Computed values

formula; space group; system; theory; remark; formation energy [eV/atom]; measured
tetragonal Al₃NiPt₂; P4̄m2; -; PET-OMat-S (machine-learned potential); -; -0.67; -
trigonal K₂CsF₃; P3̄m1; -; PET-MAD-S 1.6+D3(BJ) (machine-learned potential); -; -2.97; -
rhombohedral Pd₃Sc₄; R3̄m; -; LDA; doubtful: it includes the strain energy of another functional's geometry; -0.73; -
orthorhombic Ga₂InSc₃N₆; Amm2; -; PET-MAD-S 1.6 (machine-learned potential); -; -1.12; -
rhombohedral Al₅In₃As₃Sb₅; R3m; -; r2SCAN+D3(BJ)+SOC; doubtful: it includes the strain energy of another functional's geometry; -0.28; -
monoclinic Ti₂NiGe₂; C2/m; -; PBEsol; -; -0.68; -
tetragonal Co₃Ni; P4/mmm; -; r²SCAN; -; 0.03; -
tetragonal CuRb₂Cl₃; I4/mmm; -; HSE06; -; -1.42; -
rhombohedral Ge₇S₆Se; R3̄; -; r²SCAN; -; -0.14; -
orthorhombic PtCuRuTa; Pmmm; -; rSCAN; doubtful: it includes the strain energy of another functional's geometry; -0.41; -
trigonal WHfSe₄; P3̄m1; -; r2SCAN+rVV10; -; -0.86; -
orthorhombic B₃AlNP₃; Amm2; -; GAM; -; -0.12; -
Fe3Ge; Fm-3m; -; RPA@PBEsol; doubtful: it includes the strain energy of another functional's geometry; -0.09; -
hexagonal In₃AgAu₂Ca₃; P6̄2m; -; r²SCAN; -; -0.66; -
hexagonal Mo₃Ge; P6₃/mmc; -; LDA; -; -0.01; Mo3Ge (Pm-3n): formation enthalpy -21 kJ/mol
orthorhombic Cr₅ErSi₃; Cmcm; -; PBE; -; -0.25; -
HfPdBi; P-62m; -; PBEsol; -; -0.23; -
trigonal W₂TiS₂Se₄; P3m1; -; MS2; doubtful: it includes the strain energy of another functional's geometry; -0.79; -
tetragonal ZrYGe; I4/mmm; -; PBEsol; -; -0.77; -
Zr2RuSi2; Immm; -; LDA; doubtful: it includes the strain energy of another functional's geometry; -0.94; -
Al2TaC2; Immm; -; WC; doubtful: it includes the strain energy of another functional's geometry; 0.07; -
tetragonal In₂CuAgS₄; I4̄2m; -; SCAN; doubtful: it includes the strain energy of another functional's geometry; -0.60; -
AgCu4NiSn2; Pm; -; SCAN; doubtful: it includes the strain energy of another functional's geometry; 0.05; -
orthorhombic AlGa₂As₃; Cmc2₁; Cmc21 order with 56% unlike pairs; r²SCAN; -; -0.50; -